* W2Mn21C6 (Fm-3m): r²SCAN electric field gradient Vzz at W 1.51 ×10²¹ V/m², η of the EFG at W 0.74, electric field gradient Vzz at C 0.58 ×10²¹ V/m², η of the EFG at C 0.02
* Bi12InRh4 (Im-3, no. 204): r2SCAN+rVV10 mean energy of the filled bismuth 6s states measured from the Fermi level -11.13 eV, Bi 6p PDOS per atom integrated over occupied states 3.1, mean energy of the filled bismuth 6p states measured from the Fermi level -3.03 eV